Calculations on a LaPdNiGe₂(100) slab (space group No. 129) (8.4 Å film) with DFT-PBEsol yield a work function of 3.98 eV.

Calculations on a ScSnO₂(11-20) slab (space group No. 166) (9.6 Å film) with DFT-r2SCAN yield a work function of 3.47 eV.

With DFT-HSE06, we obtain for the (100) surface of MoCoGa (space group I4mm) (11.0 Å film) (remark: doubtful) a work function of 3.78 eV.

Calculations on a TiIrCuAl(110) slab (space group No. 216) (10.7 Å film) with rMS-RPBEl yield a work function of 4.22 eV.

With DFT-PBEsol, we obtain for a ScInAl₂N₄(010) slab (space group No. 12) (7.6 Å film) a work function of 4.29 eV.

With DFT-r2SCAN, we obtain for a Na₂PtS₂(100) slab (space group No. 36) (5.3 Å film) a work function of 4.36 eV.

With DFT-HSE06, we obtain for the (10-10) surface of Mg3Ru2PtSn3 (space group P-62m) (19.4 Å film) a work function of 4.17 eV.

With DFT-PBEsol, we obtain for a B₄PAs₂Sb(010) slab (space group No. 8) (5.1 Å film) (remark: doubtful) a work function of 5.51 eV.